Calculated properties

Compound & System & Theory & Remark & s-orbital spin population in the atom's PAW sphere [electrons] & p-orbital spin population in the atom's PAW sphere [electrons] & Spin-up minus spin-down d occupation in the atom's PAW sphere [electrons] \\
\hline
InGaZnO$_{4}$ in the amorphous state & Zn atom (neighbours O at 1.86, 1.91, 1.99 and 2.11 Å; nearest metal In at 2.97 Å; 2.72 Å from the defect) at interstitial H (charge 0; as H on metal; nearest metals Zn at 1.7 Å, Zn at 2.7 Å, Zn at 2.8 Å, Ga at 2.9 Å and Zn at 3.0 Å) & DFT-r2SCAN & a learned potential made the glass; this form is never the stable one in HSE06 & -0.002 & -0.002 & 0.002 \\